DFT results

Compound	Space group	Case	Theory	Remark	Result
Si2CN4 (silicon carbodiimide nitride)	#41	hafnium atom occupying a silicon lattice site (Hf_Si)	DD-RSH-CAM	spin-orbit coupling matters here, and is left out; less sure for a partly filled d or f shell; the carriers may be the host's own; a charge may not be stable	E(0/-2) - E_VBM 5.86 eV; E_CBM - E(0/-2) 1.60 eV
beta-Si3N4	P63/m	Ti on Si's site next to interstitial H, net spin 0 μB at charge -1 and 1 μB at charge -2	HISS	this method missed its lab check	E(-1/-2) - E_VBM 4.78 eV; E_CBM - E(-1/-2) 1.85 eV